tetragonal Y2Ni3GaSi4 [No. 115] by r2SCAN → resistivity × MFP, worst axis 38.5 ×10⁻¹⁶ Ω m²